crystal; case; method; remark; result
elementary step CH3NH2* → CH3NH* + H* at the N/Ti-terminated (100) surface of TiN; -; rev-vdW-DF2; -; "N–H distance in the transition state, breaking bond 1.53 Å; TS imaginary mode frequency with a frozen slab (absolute value) 441 cm^-1; net adsorbate charge at the transition state from Bader analysis -0.13 e; ZPE correction to the forward barrier -0.19 eV"
Ta(NH)F2_ads → Ta(HF)NF_ads on TaN(10-11) (ε phase, N surface termination); -; rev-vdW-DF2; -; "N–H distance in the transition state, breaking bond 3.03 Å; d_TS(F-H), forming bond 0.94 Å; TS imaginary mode frequency with a frozen slab (absolute value) 175 cm^-1; net adsorbate charge at the transition state from Bader analysis 0.12 e; ZPE correction to the forward barrier -0.05 eV"
NH* + O* → OH* + N* on the mixed aluminum–rhodium-terminated (110) surface of RhAl; -; rev-vdW-DF2; -; "N–H distance in the transition state, breaking bond 1.49 Å; d_TS(H-O), forming bond 1.16 Å; TS imaginary mode frequency with a frozen slab (absolute value) 1161 cm^-1; net adsorbate charge at the transition state from Bader analysis -2.20 e; ZPE correction to the forward barrier -0.12 eV"
elementary step CH3CH(CH3)NH2* → CH3CH(CH3)NH* + H* at the Ni/Si-terminated (111) surface of NiSi; -; rev-vdW-DF2; -; "N–H distance in the transition state, breaking bond 1.53 Å; TS imaginary mode frequency with a frozen slab (absolute value) 1103 cm^-1; net adsorbate charge at the transition state from Bader analysis -0.65 e; ZPE correction to the forward barrier -0.22 eV"
NH3* → NH2* + H* on Mo(110) precovered with 2.7 N(CH3)2/nm²; 1.12 nm² cell; rev-vdW-DF2; -; "N–H distance in the transition state, breaking bond 1.31 Å; TS imaginary mode frequency with a frozen slab (absolute value) 1246 cm^-1; net adsorbate charge at the transition state from Bader analysis -0.33 e; ZPE correction to the forward barrier -0.18 eV"
the reaction HiPr-amd* → iPr-amd* + H* on Si-terminated NiSi2(111); HiPr-amd: N,N'-diisopropylacetamidine, iPr-amd: N,N'-diisopropylacetamidinate; rev-vdW-DF2; -; "N–H distance in the transition state, breaking bond 1.46 Å; TS imaginary mode frequency with a frozen slab (absolute value) 1009 cm^-1; net adsorbate charge at the transition state from Bader analysis -0.72 e; ZPE correction to the forward barrier -0.23 eV"
reaction NH* + O* → OH* + N* on Mo/Si-terminated tetragonal MoSi2(110); -; rev-vdW-DF2; -; "N–H distance in the transition state, breaking bond 1.28 Å; d_TS(H-O), forming bond 1.31 Å; TS imaginary mode frequency with a frozen slab (absolute value) 1455 cm^-1; net adsorbate charge at the transition state from Bader analysis -2.75 e; ZPE correction to the forward barrier -0.11 eV"
the reaction CH3NHCHCH* → CH3NCHCH* + H* on Co/Si-terminated CoSi(100); -; rev-vdW-DF2; -; "N–H distance in the transition state, breaking bond 1.47 Å; TS imaginary mode frequency with a frozen slab (absolute value) 1088 cm^-1; net adsorbate charge at the transition state from Bader analysis -0.88 e; ZPE correction to the forward barrier -0.17 eV"
CNH2* dissociation into CNH* + H* on ScSi(010) (Sc/Si termination, c < a < b setting); -; rev-vdW-DF2; -; "N–H distance in the transition state, breaking bond 1.38 Å; TS imaginary mode frequency with a frozen slab (absolute value) 1338 cm^-1; net adsorbate charge at the transition state from Bader analysis -1.34 e; ZPE correction to the forward barrier -0.23 eV"
surface reaction CNH2_ads → CNH_ads + H_ads on single-crystal Ru(10-15); -; rev-vdW-DF2; -; "N–H distance in the transition state, breaking bond 1.42 Å; TS imaginary mode frequency with a frozen slab (absolute value) 1235 cm^-1; net adsorbate charge at the transition state from Bader analysis -0.64 e; ZPE correction to the forward barrier -0.18 eV"
the reaction NH* + O* → OH* + N* on Ir(211); -; rev-vdW-DF2; -; "N–H distance in the transition state, breaking bond 1.29 Å; d_TS(H-O), forming bond 1.21 Å; TS imaginary mode frequency with a frozen slab (absolute value) 1183 cm^-1; net adsorbate charge at the transition state from Bader analysis -1.21 e; ZPE correction to the forward barrier -0.09 eV"
the reaction NH* → H* + N* on Al-terminated RuAl(100); -; rev-vdW-DF2; -; "N–H distance in the transition state, breaking bond 1.46 Å; TS imaginary mode frequency with a frozen slab (absolute value) 1070 cm^-1; net adsorbate charge at the transition state from Bader analysis -1.75 e; ZPE correction to the forward barrier -0.15 eV"
the reaction HMe-amd* → Me-amd* + H* on Si-terminated IrSi(011) (axes b < a < c); HMe-amd: N,N'-dimethylacetamidine, Me-amd: N,N'-dimethylacetamidinate; rev-vdW-DF2; -; "N–H distance in the transition state, breaking bond 1.67 Å; TS imaginary mode frequency with a frozen slab (absolute value) 205 cm^-1; net adsorbate charge at the transition state from Bader analysis -0.51 e; ZPE correction to the forward barrier -0.20 eV"
surface reaction N2H4(ads) + F(ads) → NH2NH(ads) + HF(ads) on Mo/N-terminated β-Mo2N(001); -; rev-vdW-DF2; -; "N–H distance in the transition state, breaking bond 2.34 Å; d_TS(H-F), forming bond 0.96 Å; TS imaginary mode frequency with a frozen slab (absolute value) 254 cm^-1; net adsorbate charge at the transition state from Bader analysis -0.53 e; ZPE correction to the forward barrier -0.09 eV"
the reaction HN(CH3)2* → N(CH3)2* + H* on Si-terminated TiSi(210) (axes b < c < a); -; rev-vdW-DF2; -; "N–H distance in the transition state, breaking bond 1.59 Å; TS imaginary mode frequency with a frozen slab (absolute value) 752 cm^-1; net adsorbate charge at the transition state from Bader analysis -0.58 e; ZPE correction to the forward barrier -0.25 eV"
reaction of adsorbed N(CH3)2 with adsorbed N2H4 to form adsorbed HN(CH3)2 and NH2NH on W(110); -; rev-vdW-DF2; -; "N–H distance in the transition state, breaking bond 1.22 Å; d_TS(N-H), forming bond 1.38 Å; TS imaginary mode frequency with a frozen slab (absolute value) 828 cm^-1; net adsorbate charge at the transition state from Bader analysis -0.52 e; ZPE correction to the forward barrier -0.10 eV"
elementary step NH3* + O* → NH2* + OH* on Co/Si-terminated CoSi2(110); -; rev-vdW-DF2; the saddle has no imaginary mode on a rigid slab; "N–H distance in the transition state, breaking bond 2.17 Å; d_TS(H-O), forming bond 1.00 Å; net adsorbate charge at the transition state from Bader analysis -1.58 e; ZPE correction to the forward barrier -0.08 eV"
dissociation of adsorbed CH3NH into adsorbed CH3N and adsorbed H on the Si-terminated (021) surface of C49-TiSi2 (indexed with a < c < b); -; rev-vdW-DF2; -; "N–H distance in the transition state, breaking bond 1.39 Å; TS imaginary mode frequency with a frozen slab (absolute value) 1232 cm^-1; net adsorbate charge at the transition state from Bader analysis -1.13 e; ZPE correction to the forward barrier -0.19 eV"
CH2NH(ads) → CH2N(ads) + H(ads) on Si-terminated PtSi(011) (axes b < a < c); -; rev-vdW-DF2; -; "N–H distance in the transition state, breaking bond 1.49 Å; TS imaginary mode frequency with a frozen slab (absolute value) 1384 cm^-1; net adsorbate charge at the transition state from Bader analysis -0.59 e; ZPE correction to the forward barrier -0.19 eV"
splitting of chemisorbed CH2NH2 into adsorbed CH2NH and a hydrogen adatom on Si-terminated WSi2(112) with the tetragonal structure; -; rev-vdW-DF2; -; "N–H distance in the transition state, breaking bond 1.47 Å; TS imaginary mode frequency with a frozen slab (absolute value) 1346 cm^-1; net adsorbate charge at the transition state from Bader analysis -1.14 e; ZPE correction to the forward barrier -0.20 eV"
the reaction NH* + O* → OH* + N* on Al-terminated Al3Ti(110); -; rev-vdW-DF2; -; "N–H distance in the transition state, breaking bond 1.51 Å; d_TS(H-O), forming bond 1.12 Å; TS imaginary mode frequency with a frozen slab (absolute value) 562 cm^-1; net adsorbate charge at the transition state from Bader analysis -3.06 e; ZPE correction to the forward barrier -0.11 eV"
elementary step CH3C(N)NH2* → CH3C(N)NH* + H* at the Al/Co-terminated (110) surface of CoAl; -; rev-vdW-DF2; -; "N–H distance in the transition state, breaking bond 1.43 Å; TS imaginary mode frequency with a frozen slab (absolute value) 1336 cm^-1; net adsorbate charge at the transition state from Bader analysis -1.42 e; ZPE correction to the forward barrier -0.20 eV"